{"compound": "C1 N2 O1 Zn2", "space_group": "#115", "method": "r²SCAN+rVV10", "density [g/cm³]": 4.20, "energy above competing phases [meV/atom]": 12, "cohesive energy [eV/atom]": 4.57}
{"compound": "Bi2ZnFeTe5", "space_group": "P-1", "method": "r²SCAN+rVV10", "density [g/cm³]": 6.66, "energy above competing phases [meV/atom]": 77, "cohesive energy [eV/atom]": 2.90}
{"compound": "Cu1 Ge2 In2 N5", "space_group": "#36", "method": "r2SCAN", "density [g/cm³]": 6.26, "energy above competing phases [meV/atom]": 56, "cohesive energy [eV/atom]": 4.10}
{"compound": "Be1 Na2 O2", "space_group": "#122", "method": "r2SCAN", "density [g/cm³]": 2.99, "energy above competing phases [meV/atom]": 169, "cohesive energy [eV/atom]": 4.23}
{"compound": "LaMg2GaO5", "space_group": "P-1", "method": "r²SCAN+rVV10", "density [g/cm³]": 5.34, "energy above competing phases [meV/atom]": 62, "cohesive energy [eV/atom]": 5.77}
{"compound": "Mo3 S4", "space_group": "#148", "method": "r²SCAN+rVV10", "density [g/cm³]": 5.20, "cohesive energy [eV/atom]": 5.11, "states at Fermi level [per eV per atom]": 0.546, "measured": "density = 5.2 g/cm³ (X-ray density from lattice parameters)"}
{"compound": "F1 Ir1 O3", "space_group": "#2", "method": "r²SCAN+rVV10", "density [g/cm³]": 7.22, "energy above competing phases [meV/atom]": 85, "cohesive energy [eV/atom]": 4.22, "states at Fermi level [per eV per atom]": 0.39}
{"compound": "Ag3 La1 Sb2", "space_group": "#164", "method": "r²SCAN+rVV10", "density [g/cm³]": 8.32, "energy above competing phases [meV/atom]": 72, "cohesive energy [eV/atom]": 3.72}
{"compound": "MgNpRuO6", "space_group": "P-1", "method": "r2SCAN", "density [g/cm³]": 7.22, "energy above competing phases [meV/atom]": 22, "cohesive energy [eV/atom]": 5.67}
{"compound": "Ga2 S2 Th3", "space_group": "#166", "method": "r2SCAN", "density [g/cm³]": 9.28, "energy above competing phases [meV/atom]": 25, "cohesive energy [eV/atom]": 5.66, "states at Fermi level [per eV per atom]": 0.51}
{"compound": "Ba1 O4 Ti2", "space_group": "#5", "method": "r²SCAN+U", "density [g/cm³]": 4.14, "energy above competing phases [meV/atom]": 190}
{"compound": "Sr2GeO3", "space_group": "P-1", "method": "r2SCAN", "density [g/cm³]": 4.50, "energy above competing phases [meV/atom]": 205, "cohesive energy [eV/atom]": 5.05}